Calculated properties

tetragonal ZnCo3Fe8O16 (zinc cobalt iron oxide) (P-4m2) was studied in r2SCAN+U, where its bulk modulus equals 184 GPa.